Mo4S7Te (R3m)
functional: LDA
mean atomic volume: 18.1 Å³/atom

anti-CdI2-type dititanium oxide
functional: HSE06
mean atomic volume: 11.9 Å³/atom

half-Heusler TiPtGe (F-43m), -1.6% biaxial strain in the (001) plane
functional: PBEsol
mean atomic volume: 17.0 Å³/atom

delafossite palladium cobaltate
functional: PBEsol
mean atomic volume: 10.1 Å³/atom

tetragonal Al<sub>2</sub>Sc<sub>2</sub>Y<sub>3</sub>N<sub>7</sub> (I4/mmm)
functional: PBEsol
mean atomic volume: 12.1 Å³/atom

tetragonal Cd<sub>2</sub>Pt<sub>2</sub>La (I4/mmm)
functional: MS-PBEl
mean atomic volume: 21.8 Å³/atom

trigonal TaHfSe<sub>2</sub>Te<sub>2</sub> (P-3m1)
functional: rVV10
mean atomic volume: 26.9 Å³/atom

trigonal CoK<sub>2</sub>O<sub>2</sub>F (P-3m1)
functional: HSE06
mean atomic volume: 12.5 Å³/atom